MgAl6O10(001) surface [Cm, #8]
functional: DFT-r2SCAN
E_surf: 1.45 J m-2

CoPt(100) surface [P4/nmm, #129]
functional: DFT-r2SCAN
E_surf: 2.09 J m-2

Zr3As(111) surface [P42/n, #86]
functional: DFT-r2SCAN
E_surf: 1.75 J m-2

anatase-type ZrO2(100) surface
functional: DFT-PBEsol
E_surf: 0.99 J m-2
expt.: ZrO2 (monoclinic, P21/c): mean surface energy = 1.9 J/m² (surface enthalpy, derived from calorimetric data)